Calculated properties

At the DFT-HSE06 level, WNi5Al4 (space group P4/mmm) (on the lattice of WIr5Al4) shows a density of states N(E) averaged over approximately E$_F$ ± 0.2 eV of 0.457 states/eV per atom.